A neutral Sb-on-Ga antisite (site 1 of 3) in In4Ga3Sb7 (space group Cm) (42-atom cell) was studied in DFT-r2SCAN, where its average outward breathing displacement of the defect's nearest neighbours equals 0.249 Å and its largest atomic shift in the host crystal equals 0.302 Å. A neutral Ag vacancy (site 5 of 5) in Ag<sub>14</sub>InSn (space group P4/mmm, No. 123) (32-atom supercell) was studied in DFT-r2SCAN, where its average outward breathing displacement of the defect's nearest neighbours equals -0.039 Å and its largest atomic shift in the host crystal equals 0.111 Å. Within DFT-HSE06, a neutral Cd vacancy (site 1 of 3) in Cd<sub>6</sub>SSe<sub>2</sub>Te<sub>3</sub> (space group P-4m2, No. 115) (24-atom supercell) (remark: doubtful: the cell, or its vacuum, may be too small for this result) is found to have an average outward breathing displacement of the defect's nearest neighbours of -0.400 Å and a largest atomic shift in the host crystal of 1.227 Å. Within DFT-r2SCAN, a neutral Nb vacancy in TiTaNb<sub>2</sub>Co<sub>8</sub> (space group P-4m2, No. 115) (24-atom supercell) (remark: doubtful) is found to have an average outward breathing displacement of the defect's nearest neighbours of -0.059 Å and a largest atomic shift in the host crystal of 0.288 Å. A neutral Si vacancy (site 2 of 5) in Ge<sub>4</sub>Si<sub>5</sub>C<sub>3</sub> (space group P3m1, No. 156) (48-atom supercell) was studied in DFT-r2SCAN, where its average outward breathing displacement of the defect's nearest neighbours equals 0.329 Å and its largest atomic shift in the host crystal equals 0.333 Å. Within DFT-HSE06, a neutral Sn vacancy in Sn3PtS7Te (space group R3m) (24-atom cell) is found to have an average outward breathing displacement of the defect's nearest neighbours of -0.285 Å and a largest atomic shift in the host crystal of 2.301 Å. A neutral Se vacancy (site 1 of 2) in CsRhSe<sub>2</sub> (space group R3m, No. 160) (28-atom supercell) was studied in DFT-r2SCAN, where its average outward breathing displacement of the defect's nearest neighbours equals 0.011 Å and its largest atomic shift in the host crystal equals 0.054 Å. A neutral Mg-on-Ga antisite (site 1 of 3) in MgGa5 (space group C2/m) (36-atom cell) was studied in DFT-r2SCAN, where its average outward breathing displacement of the defect's nearest neighbours equals 0.006 Å and its largest atomic shift in the host crystal equals 0.161 Å. A neutral B vacancy (site 2 of 3) in CrB2 (space group P63/mmc) (48-atom cell) was studied in DFT-r2SCAN, where its average outward breathing displacement of the defect's nearest neighbours equals -0.098 Å and its largest atomic shift in the host crystal equals 0.098 Å. A neutral Cs vacancy in CsLuTe2 (space group R-3m) (28-atom cell) was studied in DFT-r2SCAN, where its average outward breathing displacement of the defect's nearest neighbours equals -0.009 Å and its largest atomic shift in the host crystal equals 0.150 Å. Within DFT-r2SCAN, a neutral Se vacancy (4-fold site) in KCu3Se2 (space group C2/m) (36-atom cell) is found to have an average outward breathing displacement of the defect's nearest neighbours of -0.310 Å and a largest atomic shift in the host crystal of 0.944 Å. Within r2SCAN+rVV10, a neutral Si antisite on the Ta site in TaSiTe (space group P4/nmm, No. 129) (24-atom supercell) is found to have an average outward breathing displacement of the defect's nearest neighbours of 0.043 Å and a largest atomic shift in the host crystal of 0.079 Å. Within DFT-r2SCAN, a neutral W antisite on the Mo site (site 3 of 3) in W<sub>7</sub>Mo<sub>5</sub> (space group Cmmm, No. 65) (24-atom supercell) is found to have an average outward breathing displacement of the defect's nearest neighbours of 0.002 Å and a largest atomic shift in the host crystal of 0.003 Å. A neutral Te antisite on the Pb site (site 2 of 4) in Pb<sub>4</sub>Cd<sub>3</sub>S<sub>5</sub>Te<sub>2</sub> (space group P1, No. 1) (28-atom supercell) was studied in DFT-PBEsol, where its average outward breathing displacement of the defect's nearest neighbours equals 0.037 Å and its largest atomic shift in the host crystal equals 0.390 Å. A neutral Al vacancy (12-fold site) in YPdAl<sub>5</sub> (space group P4/mmm, No. 123) (28-atom supercell) was studied in DFT-r2SCAN, where its average outward breathing displacement of the defect's nearest neighbours equals -0.012 Å and its largest atomic shift in the host crystal equals 0.033 Å. Within DFT-r2SCAN, a neutral N vacancy in InAl<sub>2</sub>NP<sub>2</sub> (space group I-4m2, No. 119) (30-atom supercell) is found to have an average outward breathing displacement of the defect's nearest neighbours of 0.195 Å and a largest atomic shift in the host crystal of 0.235 Å.